Calculations on AgCu7 [P-6m2] with SevenNet-0 (machine-learned potential) yield an enthalpy of formation of 0.05 eV atom⁻¹.
Calculations on V12GeAs3 [Fm-3] with rMS-RPBEl (remark: doubtful: it includes the strain energy of another functional's geometry) yield an enthalpy of formation of -0.49 eV atom⁻¹.
Calculations on Sc4C2SSe [P-6m2] with r2SCAN yield an enthalpy of formation of -1.52 eV atom⁻¹.
With rev-vdW-DF2, we obtain for AlHg2AgTe4 [I-42m] (remark: doubtful: it includes the strain energy of another functional's geometry) an enthalpy of formation of -0.29 eV atom⁻¹.